Computed values

KLiSe [P-6m2, #187] by WC → electron effective mass 0.28 m_e